## FeCoAl2 (space group Fm-3m), (110) surface, 10.0 Å film
MS1 results
remark: doubtful
net moment: 0.42 μB/atom